Computed values

| formula | space group | system | theory | remark | result | experiment |
|---|---|---|---|---|---|---|
| monoclinic Sn2PbTe2Se | C2 | - | HSE06 | doubtful: it includes the strain energy of another functional's geometry | ΔH_mix relative to PbSn2Te3 (Immm) and PbSn2Se3 (Immm) -6.612 meV atom⁻¹ | - |
| NbOsP | F-43m | - | HSE06 | - | theoretical Eg (direct) 2.274 eV; directionally averaged hole effective mass (harmonic mean) 0.466 m0 | - |
| tetragonal CdLi2I4 | P-42m | - | r2SCAN | without LO-TO splitting | ω_max(Γ) 297 cm-1 | - |
| zincblende beryllium sulphide | - | - | PBEsol on HSE06 bands + SOC | - | spherically averaged electron mobility μn (300 K) 507.8 cm²/(V s); electron mobility at 300 K averaged over directions in the strained plane 507.8 cm²/(V s); out-of-plane component of the electron mobility μn under in-plane strain (300 K) 507.8 cm²/(V s); μp at 300 K (isotropic average) 138.3 cm²/(V s); mean in-plane hole mobility at 300 K (plane of strain) 138.3 cm²/(V s); p-type carrier mobility at 300 K, perpendicular to the plane of applied strain 138.3 cm²/(V s) | - |
| trigonal Sc3Sb2S | P-3m1 | - | PBEsol | - | lowest optical phonon frequency at Γ (imaginary shown as negative) 99.72 cm-1; ρph(300 K) in the ab plane 30.97 μΩ·cm; phonon resistivity ρph parallel to c at T = 300 K 68.19 μΩ·cm; electron-phonon coupling constant λ 0.312; electronic MFP λe (T = 300 K) 6.555 nm | - |
| trigonal LaCaNaF6 | P3 | - | r²SCAN+SOC | - | average volume per atom 13.3 Å3/atom | - |
| orthorhombic AgPdZr4 | Cmmm | - | MACE-MPA-0 (machine-learned potential) | - | enthalpy of formation -0.28 eV/atom | - |
| orthorhombic AgRhMoW | Pmmm | - | PBEsol | - | lowest optical phonon frequency at Γ (imaginary shown as negative) 85.26 cm-1 | - |
| trigonal Cr2VSiC4 | P3m1 | - | MACE-MPA-0 (machine-learned potential) | - | average volume per atom 10.2 Å3/atom | - |
| rhombohedral GaNb2P | R-3m | - | OFR2 | - | average volume per atom 16.8 Å3/atom | - |
| cubic SnTa3 | Pm-3n | (001) biaxial strain, ε = -1.2% | HSE06 | - | theoretical band gap Eg 0.00 eV | unstrained SnTa3 (A15, Pm-3n): band gap 0 eV (a metal, no gap) |
| trigonal AlCuRu | P-3m1 | - | PBEsol | - | average volume per atom 12.7 Å3/atom | - |
| orthorhombic In2IrSr | Cmcm | - | PBEsol | - | enthalpy of formation -0.41 eV/atom | - |
| cubic Cr4VTi | F-43m | at the lattice parameters of TiTaCr4 | PBEsol | without LO-TO splitting | ω_max(Γ) 415 cm-1 | - |
| orthorhombic CdBeO2 | Pmn2_1 | - | PBEsol | - | average volume per atom 10.2 Å3/atom | - |
| monoclinic Hg4CdSeS2Te2 | Cm | - | PBEsol | - | Hill shear modulus 14.54 GPa; polycrystalline Young's modulus (Hill) 39.71 GPa; maximum zone-centre vibrational frequency of the computational cell 269.2 cm-1; ΔH_mix relative to CdHg4Se3Te2 (Cm) and CdHg4S3Te2 (Cm) -0.842 meV atom⁻¹; Hill-averaged Poisson ratio 0.365; polycrystalline longitudinal elastic wave velocity vl 3.038 km/s | - |
| Li3PSe3S | Cm | - | HSE06 | - | ρ 3.014 g/cm^3; mean nearest-neighbour distance 2.261 Å; unit cell dimension a 8.213 Å; cell parameter along the b axis 8.242 Å; c-axis length 6.596 Å; β (conventional cell) 127.7 deg | - |
| SnGe5Pb2 | Cmm2 | - | PBEsol | - | average DOS within approximately ±0.2 eV of the Fermi level 0.148 states/eV per atom; Hill shear modulus 23.19 GPa; polycrystalline Young's modulus (Hill) 59.96 GPa; Hill-averaged Poisson ratio 0.293; polycrystalline longitudinal elastic wave velocity vl 3.484 km/s; transverse acoustic velocity vT in polycrystalline form 1.886 km/s | - |
| WCoGe | P63mc | on the lattice of NbCoGe | HSE06 | - | average DOS within approximately ±0.2 eV of the Fermi level 0.506 states/eV per atom | - |
| tetragonal Ni3Sb | I4/mmm | - | vdW-DF3-opt2 | - | average DOS within approximately ±0.4 eV of the Fermi level 0.859 states/eV per atom | - |
| Sr2Ag2SeTeF2 | P4mm | - | PET-MAD-S 1.6 (machine-learned potential) | - | bulk elastic modulus 55 GPa | - |
| Zn4TeSe3 | P-43m | - | PBEsol | doubtful | relative permittivity εr (electronic contribution, averaged over directions) 7.984; average κL at 300 K 12.88 W/(m·K); average lattice thermal conductivity of the isotopically pure crystal at 300 K 13.40 W/(m·K); long-wavelength refractive index n∞ averaged over polarisation directions 2.826 | - |
| tetragonal HgLaSi | I4_1md | - | PBEsol | - | enthalpy of formation -0.60 eV/atom | - |
| tetragonal InZn5Ge | P4/mmm | - | r2SCAN | - | ρ 6.954 g/cm^3; mean nearest-neighbour distance 2.691 Å; unit cell dimension a 4.070 Å; c-axis length 7.414 Å; Zn-site bond distance averaged over the first neighbor shell 2.907 Å | - |